Calculated properties

| crystal | space group | method | result | measured |
|---|---|---|---|---|
| LiSr3LaFeO8 | No. 38 | r2SCAN+U | mass density 5.37 g cm⁻³; energy above the lowest-energy combination of other phases 31 meV atom⁻¹; electronic DOS g(E_F) 0.14 per eV per atom | - |
| BiMnO3 | No. 33 | r2SCAN meta-GGA | mass density 8.52 g cm⁻³; cohesive energy of the solid 4.48 eV/atom; electronic DOS g(E_F) 0.136 per eV per atom | BiMnO3 (perovskite): density 8.43 g/cm³ (from unit-cell volume) |